DFT results

U3O8(OH)2 [P-1, No. 2] by r2SCAN shifted to the HSE06 gap -> absorption threshold for vertical transitions at α = 1 μm⁻¹ 4.25 eV, calculated excess of the optical onset over the energy gap 0.23 eV, absorption threshold for vertical transitions at α = 10 μm⁻¹ 4.49 eV, direct optical absorption coefficient α at λ = 589 nm 0.00 per μm, photovoltaic efficiency limit of a 0.5 μm film from direct optical transitions 0.0 %
lithium barium gallium fluoride LiBaGaF6 [P312, No. 149] by r2SCAN shifted to the HSE06 gap -> absorption threshold for vertical transitions at α = 1 μm⁻¹ 8.98 eV, calculated excess of the optical onset over the energy gap 0.30 eV, absorption threshold for vertical transitions at α = 10 μm⁻¹ 9.48 eV, direct optical absorption coefficient α at λ = 589 nm 0.00 per μm, photovoltaic efficiency limit of a 0.5 μm film from direct optical transitions 0.0 %
Tl2Ca3Cl8 [C2/m] by r2SCAN+rVV10 shifted to the HSE06 gap -> absorption threshold for vertical transitions at α = 1 μm⁻¹ 5.70 eV, calculated excess of the optical onset over the energy gap 0.06 eV, absorption threshold for vertical transitions at α = 10 μm⁻¹ 5.81 eV, direct optical absorption coefficient α at λ = 589 nm 0.00 per μm, photovoltaic efficiency limit of a 0.5 μm film from direct optical transitions 0.0 %
lanthanum zinc platinum oxide La2ZnPtO6 [R-3, No. 148] by r2SCAN shifted to the HSE06 gap -> absorption threshold for vertical transitions at α = 1 μm⁻¹ 3.93 eV, calculated excess of the optical onset over the energy gap 0.47 eV, absorption threshold for vertical transitions at α = 10 μm⁻¹ 4.18 eV, direct optical absorption coefficient α at λ = 589 nm 0.00 per μm, photovoltaic efficiency limit of a 0.5 μm film from direct optical transitions 0.2 %